{"formula": "monoclinic ZnCu2SiSSe3", "sg": "No. 8", "case": "+1.6% biaxial strain parallel to (001)", "xc": "HSE06 hybrid DFT", "longest distance from Se to its first shell of neighbours [Å]": 2.525, "strain normal to the (001) plane [%]": -1.877}
{"formula": "monoclinic Mo3SSe4Te", "sg": "No. 8", "case": "-1.2% biaxial strain parallel to (100)", "xc": "r²SCAN+D3(BJ)", "longest distance from Se to its first shell of neighbours [Å]": 2.543, "strain normal to the (100) plane [%]": 1.042}
{"formula": "monoclinic TeSe2", "sg": "No. 5", "case": "under uniaxial strain of -1% in the [010] direction", "xc": "HSE06+D3", "longest distance from Se to its first shell of neighbours [Å]": 2.565, "mean transverse strain [%]": 0.252}
{"formula": "triclinic Sc2TeSe3", "sg": "No. 1", "case": "-3% biaxial strain parallel to (010)", "xc": "r2SCAN meta-GGA", "longest distance from Se to its first shell of neighbours [Å]": 2.777, "strain normal to the (010) plane [%]": 2.337}
{"formula": "monoclinic HfSnPt2Se8 (hafnium tin platinum selenide)", "sg": "No. 10", "case": "under uniaxial strain of +1.2% in the [100] direction", "xc": "r²SCAN+D3(BJ)", "longest distance from Se to its first shell of neighbours [Å]": 2.698, "mean transverse strain [%]": -0.364}
{"formula": "Mo2SSe2Te", "sg": "Pm", "case": "-2% biaxial strain in the (001) plane", "xc": "HSE06+D3", "longest distance from Se to its first shell of neighbours [Å]": 2.504, "strain normal to the (001) plane [%]": 1.176}
{"formula": "monoclinic SeS2", "sg": "No. 5", "xc": "r²SCAN+D3(BJ)", "longest distance from Se to its first shell of neighbours [Å]": 2.234}
{"formula": "Ga3Sb3Te4Se2", "sg": "P-1", "xc": "r2SCAN meta-GGA", "longest distance from Se to its first shell of neighbours [Å]": 3.050}